| crystal | space group | case | theory | result |
|---|---|---|---|---|
| SeTi | Pnma, orthorhombic | (001) slab, slab thickness = 6.2 Å | DFT-PBEsol | mean density of states in a window of roughly ±0.2 eV centred on E_F 1.006 states/eV per atom |
| Au3CuSn4 | C2/m, monoclinic | - | DFT-PBEsol | unit-cell edge length a 13.07 Å; length of lattice vector b 4.297 Å; c 7.403 Å; ρ 10.91 g/cm3; mean NN distance 2.716 Å; conventional unit cell angle β 124.2 degrees |